First-principles data

a-InGaZnO₄ obtained at a quenching rate of 270 K ps⁻¹, Zn atom (bonded to 5 O at 1.98 to 2.34 Å), non-defective cell, melt-quench realization 5 by LAK on r2SCAN geometries (remark: such values missed their lab check; a learned potential made the glass) => C_Q(⁶⁷Zn) -23.3 MHz